formula & case & method & remark & direct NMP hole capture cross section, 150 K, charge state +1 [cm²] & direct NMP hole capture cross section, 450 K, charge state +1 [cm²] & direct multiphonon hole capture coefficient at 300 K for the defect in charge state +1 [cm³/s] & E$_a$ of the hole-capture cross-section σ$_p$(T) around 300 K (initial charge state q = +1) [eV] \\
\hline
α-GaN & Cd–vacancy defect pair (Cd$_{Ga}$–V$_{N}$), total magnetization (μB): 0 for q = +2, 1 for q = +1 & HSE06 + one-dimensional multiphonon theory & one charge is never the lowest (negative U); other routes probably dominate; such values missed their lab check badly, and real capture can be far faster & 1.8e-19 & 1.2e-18 & 7e-12 & 0.04 \\